{"formula": "KAu2P", "sg": "I-42d", "case": "-0.75% biaxial strain in the (001) plane", "xc": "vdW-DF-C09", "remark": "doubtful", "electron band mass [m₀]": 0.15}